Calculated properties

rVV10 predicts that a 2D sheet of hafnium zirconium selenide Hf<sub>3</sub>Zr<sub>2</sub>Se<sub>10</sub> (space group C2/m) (layer number N = 1) has an ionization potential of 5.70 eV.
DFT-r2SCAN gives Ga replacing Zn (GaZn) (site 5 of 6) in magnesium zinc telluride MgZn<sub>6</sub>Te<sub>7</sub> (space group R3m) (substitution level 1/18) (remark: doubtful) a substitutional energy of 1.35 eV.